Au_Si–C_Si in diamond cubic Si (Fd-3m) (charge -1, spin 1, about C3v symmetry, nucleus: Si with 3 Si at 2.35 Å and 1 Au at 2.47 Å, 2.47 Å from the atom with the most spin, mean of 3 alike) was studied in DD-PBE0 on HSE06 geometries (remark: the isotropic part lacks core polarization), where its isotropic hyperfine constant a(²⁹Si) equals -82.7 MHz and its ²⁹Si anisotropic hyperfine parameter b (with A∥ = a + 2b) equals -13.3 MHz. Within DFT-HSE06, N_C–V_C in 4H-SiC (P63mc) (4H polytype, charge 0, spin 1/2, on the hexagonal site of C and the quasi-cubic site of C, about Cs symmetry, nucleus: Si with 2 C at 2.01 Å and 3 Si at 2.37 to 2.63 Å, 2.63 Å from the atom with the most spin) (remark: the isotropic part lacks core polarization) is found to have an isotropic hyperfine constant a(²⁹Si) of 86.9 MHz and a ²⁹Si anisotropic hyperfine parameter b (with A∥ = a + 2b) of -8.35 MHz. Hf_Si–V_O in alpha-quartz SiO2 (charge -1, spin 1/2, about C1 symmetry, nucleus: Si with 3 O at 1.68 Å and 1 Hf at 2.62 Å, 2.62 Å from the atom with the most spin) was studied in DD-PBE0 on HSE06 geometries (remark: a lower, rearranged state exists; the isotropic part lacks core polarization), where its isotropic hyperfine constant a(²⁹Si) equals 84.7 MHz and its ²⁹Si anisotropic hyperfine parameter b (with A∥ = a + 2b) equals -9.26 MHz. Mn_Si in β-Si3N4 (charge -1, spin 2, about Cs symmetry, nucleus: Si with 4 N at 1.69 to 1.75 Å, 3.1 Å from the atom with the most spin, mean of 2 alike) was studied in PBEsol on HSE06 geometries (remark: the isotropic part lacks core polarization), where its isotropic hyperfine constant a(²⁹Si) equals -6.93 MHz and its ²⁹Si anisotropic hyperfine parameter b (with A∥ = a + 2b) equals -0.65 MHz. Within DFT-HSE06, P_Si in Si2N2O (Cmc21) (charge -2, spin 1/2, about C1 symmetry, nucleus: Si with 1 O at 1.62 Å and 3 N at 1.71 to 1.72 Å, 2.73 Å from the atom with the most spin) (remark: this charge is never the stable one; the isotropic part lacks core polarization) is found to have an isotropic hyperfine constant a(²⁹Si) of -23.5 MHz and a ²⁹Si anisotropic hyperfine parameter b (with A∥ = a + 2b) of -1.74 MHz.